With r2SCAN+U, we obtain for MnO in P$\bar{4}$3m, no. 215 a computed lowest direct bandgap of 1.20 eV.
Calculations on Cr$_2$V$_3$O$_6$ in C2/m, no. 12 with r2SCAN+U yield an enthalpy of formation of -2.19 eV/atom.
With r2SCAN, we obtain for KNbS$_2$ in P6$_3$/mmc, no. 194 an enthalpy of formation of -1.39 eV/atom.
With DD-r2SCANH with spin-orbit coupling, we obtain for LuAsO4 in I41/amd a computed electronic band gap of 7.59 eV.